Computed values

Crystal & System & Functional & Remark & 1σ spread of the Ga 2p core-level binding-energy shift over 7 sites where that atom is Ga [eV] \\
\hline
InGaZnO$_4$ (amorphous, quench rate = 270 K/ps) & metal with a share of the trapped electrons at an O vacancy holding one H (charge -1; with two electrons trapped on metals) & LAK ΔSCF on r2SCAN geometries & not checked against measurements; a learned potential made the glass; most sites may ionize in a larger cell; some sites include a lasting rearrangement of the glass; most sites are probably less stable than at charge +1 & 0.38 \\